| compound | case | theory | remark | vertical IP [eV] | vertical electron affinity (VEA) [eV] | electron affinity (adiabatic) [eV] | anion vertical electron detachment energy (VEDE) [eV] |
|---|---|---|---|---|---|---|---|
| gaseous InCl2(NSi2H6) | name: dichloro(disilylamido)indium | B2GP-PLYP-D3(BJ)//ωB97X-D3(BJ) | not checked against measurements | 9.92 | 0.87 | 2.24 | 3.41 |